Simulation summary

The band of the antisymmetric C-H stretch of CH3 bonded to N (mixed with the antisymmetric C-H stretch of CH3 bonded to Si; the higher in wavenumber of 2 such; 2 modes per cell) at the reacting site after the step O-H* + SiMe3(NMe2) → O-SiMe2(NMe2)* + CH4 on amorphous SiO₂ with 4.1 OH/nm² (slab model with a cell area of 1.5 nm²) was studied in DFT-PBEsol (remark: not checked against measurements; one small patch, and a learned potential made the glass; the product may have lower forms), where its IR intensity per cell with the field normal to the surface equals 1.0 km/mol. Within rev-vdW-DF2, the band of the antisymmetric Si-H stretch of SiH3 bonded to Si (2 modes per cell) at the reacting site after the step Si2H6(g) → Si2H5* + H* (at the two atoms of one dimer (bare Si and bare Ge)) on Si(001)-2×1 with all other surface sites capped by H (slab model with a cell area of 2.4 nm²) (remark: not checked against measurements; the product may have lower forms) is found to have an IR intensity per cell with the field normal to the surface of 64 km/mol.